Calculated properties

La2Mn17 (space group R-3m) by PET-OMat-S (machine-learned potential) (remark: without LO-TO splitting) -> maximum zone-center phonon frequency (no LO-TO splitting) 312 cm⁻¹
chromium thiochloride (CrSCl) (space group No. 59) by rev-vdW-DF2 -> unit-cell edge length a 3.427 Å, b lattice parameter 4.728 Å, unit-cell parameter c 7.320 Å, theoretical density 3.346 g/cm3, average nearest-neighbor distance 2.363 Å
Co₅Al (space group No. 189), pressurized to 8 GPa by PBEsol+SOC -> total magnetic moment per atom 1.07 Bohr magnetons per atom
Mg₅ZnSe₃Te₃ (space group No. 156), -1.5% (112̄0) biaxial strain by HSE06 -> lattice strain Δd/d0 of the (112̄0) planes 1.514 %
CaNiCoC₂ (space group No. 119) by HISS -> elastic tensor component C33 247.4 GPa, elastic tensor component C44 20.03 GPa, Voigt-Reuss-Hill Poisson ratio ν_VRH 0.306, speed of sound (longitudinal, polycrystalline) 6.725 km s⁻¹, transverse acoustic velocity vT in polycrystalline form 3.553 km s⁻¹, elastic Debye temperature θD 528.4 K
CuZnO₂ (space group No. 156), +2% strain applied along the [11̄00] axis by r2SCAN+rVV10 -> DOS within ~0.2 eV of EF 0.695 states/eV per atom, ⟨vF⟩ 2.132 10⁵ m/s
SrPb₃Ti₄O₁₂ (space group No. 38) by TASK -> calculated VBM–CBM gap 2.62 eV
KVHFCl₂ (space group No. 47) by TASK -> calculated VBM–CBM gap 0.00 eV
InAl₂B₂As₅ (space group No. 5), Cm chemical order, 53% hetero-pairs by HSE06 -> volume per atom 19.6 Å^3/atom
MgCuZn₂Se₄ (space group No. 121) by LDA -> DOS within ~0.2 eV of EF 0.603 states/eV per atom
B2Al6N4Sb3As (space group Cm) by PBEsol -> ⟨d⟩ from the B site to its 2 NNs 2.242 Å
Ti₄NbN₄ (space group No. 87) by r2SCAN -> DOS within ~0.2 eV of EF 0.444 states/eV per atom, Voigt–Reuss–Hill shear modulus 155.0 GPa, polycrystalline Young's modulus (Hill) 388.7 GPa, elastic tensor component C11 510.2 GPa, elastic tensor component C12 154.4 GPa, elastic tensor component C13 145.5 GPa
LaPt3B (space group P4mm) by AM05 -> volume per atom 16.3 Å^3/atom
IrNi6Au (space group P4/mmm) by HSE12 -> calculated VBM–CBM gap 0.00 eV
K3NbSe2Te2 (space group Fmm2) by r2SCAN+rVV10+SOC -> directionally averaged hole effective mass (harmonic mean) 0.792 m_0
CoPtRu2Si5 (space group P3m1), on the lattice of CoPtNi2Si5 by HSE06 -> DOS within ~0.2 eV of EF 0.397 states/eV per atom